First-principles data

Task: estimate the r2SCAN meta-GGA result for Nd2Zr3N3 (C2/m).
Answer: energy of formation -1.36 eV/atom